Calculated properties

Ti(CH3)2Cp2 adsorbed on N/Ti-terminated TiN(100)
functional: detailed balance with unit sticking on rev-vdW-DF2
remark: this method missed its lab check on binding energies
log10 of the rate constant for desorption in s⁻¹ at 200 °C: 8.6
log10 of the rate constant for desorption in s⁻¹ at 300 °C: 10.0
log10 of the rate constant for desorption in s⁻¹ at 400 °C: 11.0

CHCCCH adsorbed on Ir(100)
functional: detailed balance with unit sticking on optB88-vdW//rev-vdW-DF2
remark: the same calculation in rev-vdW-DF2 missed its lab check on binding energies
log10 of the rate constant for desorption in s⁻¹ at 200 °C: -32.8
log10 of the rate constant for desorption in s⁻¹ at 300 °C: -23.9
log10 of the rate constant for desorption in s⁻¹ at 400 °C: -17.6

AlCp adsorbed on Al/Ru-terminated RuAl(110)
functional: detailed balance with unit sticking on RPBE//rev-vdW-DF2
remark: the same calculation in rev-vdW-DF2 missed its lab check on binding energies; an adsorbate's ring lies on the surface, and has nearly left its metal
log10 of the rate constant for desorption in s⁻¹ at 200 °C: 1.8
log10 of the rate constant for desorption in s⁻¹ at 300 °C: 4.6
log10 of the rate constant for desorption in s⁻¹ at 400 °C: 6.5

BH$_{2}$N(C(CH$_{3}$)(NCH$_{3}$))(CH$_{3}$) adsorbed at the (111) facet of Cu
functional: detailed balance with unit sticking on r2SCAN+rVV10//rev-vdW-DF2
remark: the same calculation in rev-vdW-DF2 missed its lab check on binding energies; a lower, chelated state may have been missed
log10 of the rate constant for desorption in s⁻¹ at 200 °C: 0.8

cyclo[CH(SiCl$_{3}$)CHCHCHCH]/tetragonal MoSi$_{2}$(110), Mo/Si termination
functional: detailed balance with unit sticking on rev-vdW-DF2
remark: this method missed its lab check on binding energies; some starts fell apart, so it may be short-lived
log10 of the rate constant for desorption in s⁻¹ at 200 °C: 0.5
log10 of the rate constant for desorption in s⁻¹ at 300 °C: 3.8
log10 of the rate constant for desorption in s⁻¹ at 400 °C: 6.1

AlH(CH3)I adsorbed on Al/Cu-terminated θ-CuAl2(101)
functional: detailed balance with unit sticking on RPBE//rev-vdW-DF2
remark: the same calculation in rev-vdW-DF2 missed its lab check on binding energies
log10 of the rate constant for desorption in s⁻¹ at 200 °C: 8.7
log10 of the rate constant for desorption in s⁻¹ at 300 °C: 10.2
log10 of the rate constant for desorption in s⁻¹ at 400 °C: 11.2

CH$_{3}$OH/HfN(100) with mixed Hf/N termination
functional: detailed balance with unit sticking on r2SCAN+rVV10//rev-vdW-DF2
remark: the same calculation in rev-vdW-DF2 missed its lab check on binding energies
log10 of the rate constant for desorption in s⁻¹ at 200 °C: 5.8
log10 of the rate constant for desorption in s⁻¹ at 300 °C: 7.5
log10 of the rate constant for desorption in s⁻¹ at 400 °C: 8.7

iPr-dad adsorbed on Al-terminated NiAl(100), iPr-dad: 1,4-diisopropyl-1,4-diazabutadiene
functional: detailed balance with unit sticking on optB88-vdW//rev-vdW-DF2
remark: the same calculation in rev-vdW-DF2 missed its lab check on binding energies
log10 of the rate constant for desorption in s⁻¹ at 200 °C: -26.1
log10 of the rate constant for desorption in s⁻¹ at 300 °C: -18.0
log10 of the rate constant for desorption in s⁻¹ at 400 °C: -12.4

Cu(hfac)(vtms) adsorbed on Al/Cu-terminated η2-CuAl(001) (axes b < c < a), hfac: hexafluoroacetylacetonate, vtms: vinyltrimethylsilane, SiC5H12
functional: detailed balance with unit sticking on r2SCAN+rVV10//rev-vdW-DF2
remark: the same calculation in rev-vdW-DF2 missed its lab check on binding energies
log10 of the rate constant for desorption in s⁻¹ at 200 °C: -23.0
log10 of the rate constant for desorption in s⁻¹ at 300 °C: -15.7
log10 of the rate constant for desorption in s⁻¹ at 400 °C: -10.6

AlCl2I* on Al-terminated D0₂₃ (tI16) ZrAl3(110)
functional: detailed balance with unit sticking on rev-vdW-DF2
remark: this method missed its lab check on binding energies
log10 of the rate constant for desorption in s⁻¹ at 200 °C: -7.2
log10 of the rate constant for desorption in s⁻¹ at 300 °C: -3.0
log10 of the rate constant for desorption in s⁻¹ at 400 °C: -0.1

PtF$_{3}$* on Pt(111)
functional: detailed balance with unit sticking on r2SCAN+rVV10//rev-vdW-DF2
remark: the same calculation in rev-vdW-DF2 missed its lab check on binding energies
log10 of the rate constant for desorption in s⁻¹ at 200 °C: -23.8
log10 of the rate constant for desorption in s⁻¹ at 300 °C: -16.5
log10 of the rate constant for desorption in s⁻¹ at 400 °C: -11.4

H2O adsorbed on Al-terminated Ni2Al3(10-11)
functional: detailed balance with unit sticking on optB88-vdW//rev-vdW-DF2
remark: the same calculation in rev-vdW-DF2 missed its lab check on binding energies
log10 of the rate constant for desorption in s⁻¹ at 200 °C: 7.9
log10 of the rate constant for desorption in s⁻¹ at 300 °C: 9.1
log10 of the rate constant for desorption in s⁻¹ at 400 °C: 9.9

CH$_{3}$CHNCH$_{3}$/NiSi(010) (Ni/Si-terminated, axis convention b < a < c)
functional: detailed balance with unit sticking on optB88-vdW//rev-vdW-DF2
remark: the same calculation in rev-vdW-DF2 missed its lab check on binding energies
log10 of the rate constant for desorption in s⁻¹ at 200 °C: -4.3
log10 of the rate constant for desorption in s⁻¹ at 300 °C: -0.4
log10 of the rate constant for desorption in s⁻¹ at 400 °C: 2.4

Zr(CH3O)(MeCp)2(CH3) adsorbed on Si-terminated ZrSi2(021) (axes c < a < b)
functional: detailed balance with unit sticking on r2SCAN+rVV10//rev-vdW-DF2
remark: the same calculation in rev-vdW-DF2 missed its lab check on binding energies
log10 of the rate constant for desorption in s⁻¹ at 200 °C: 3.0
log10 of the rate constant for desorption in s⁻¹ at 300 °C: 5.8
log10 of the rate constant for desorption in s⁻¹ at 400 °C: 7.8

SiBr$_{2}$ on the Sc/Si-terminated ScSi(010) surface (c < a < b setting)
functional: detailed balance with unit sticking on rev-vdW-DF2
remark: this method missed its lab check on binding energies
log10 of the rate constant for desorption in s⁻¹ at 200 °C: -19.0
log10 of the rate constant for desorption in s⁻¹ at 300 °C: -12.8
log10 of the rate constant for desorption in s⁻¹ at 400 °C: -8.5

TiF$_{3}$ surface species on C54-TiSi$_{2}$(131) with Si and Ti in the outermost layer (axis lengths a < b < c)
functional: detailed balance with unit sticking on optB88-vdW//rev-vdW-DF2
remark: the same calculation in rev-vdW-DF2 missed its lab check on binding energies
log10 of the rate constant for desorption in s⁻¹ at 200 °C: -23.6
log10 of the rate constant for desorption in s⁻¹ at 300 °C: -16.4
log10 of the rate constant for desorption in s⁻¹ at 400 °C: -11.4

Al(CH$_{3}$)F$_{2}$* on Rh(100)
functional: detailed balance with unit sticking on r2SCAN+rVV10//rev-vdW-DF2
remark: the same calculation in rev-vdW-DF2 missed its lab check on binding energies; some starts fell apart, so it may be short-lived
log10 of the rate constant for desorption in s⁻¹ at 200 °C: -0.2
log10 of the rate constant for desorption in s⁻¹ at 300 °C: 2.6
log10 of the rate constant for desorption in s⁻¹ at 400 °C: 4.6

CH$_{2}$CNCCH/CoSi$_{2}$(110) with mixed Co/Si termination
functional: detailed balance with unit sticking on optB88-vdW//rev-vdW-DF2
remark: the same calculation in rev-vdW-DF2 missed its lab check on binding energies
log10 of the rate constant for desorption in s⁻¹ at 200 °C: -20.6
log10 of the rate constant for desorption in s⁻¹ at 300 °C: -13.4
log10 of the rate constant for desorption in s⁻¹ at 400 °C: -8.3

Al(iPr-amd)(CH3)2 adsorbed on Co(0001), iPr-amd: N,N'-diisopropylacetamidinate
functional: detailed balance with unit sticking on optB88-vdW//rev-vdW-DF2
remark: the same calculation in rev-vdW-DF2 missed its lab check on binding energies; some starts fell apart, so it may be short-lived
log10 of the rate constant for desorption in s⁻¹ at 200 °C: 5.2
log10 of the rate constant for desorption in s⁻¹ at 300 °C: 7.5
log10 of the rate constant for desorption in s⁻¹ at 400 °C: 9.1